DFT results

When Ca2PtCuAl4 (space group Amm2) is calculated with HSE06, the volume is 19.6 Å³ per atom.